First-principles data

Crystal  Symmetry  Functional  Electrons per atom (filled shells, Hg 5d)  Band centre from the Fermi level (filled shells, Hg 5d) [eV]  Electrons per atom (filled shells, Nb 4d)  Band centre from the Fermi level (filled shells, Nb 4d) [eV]  Electrons per atom (filled shells, F 2p)  Band centre from the Fermi level (filled shells, F 2p) [eV]
Hg$_3$NbF$_6$  P-31m  r2SCAN+rVV10  10  -7.08  2.2  -6.83  5.5  -5.26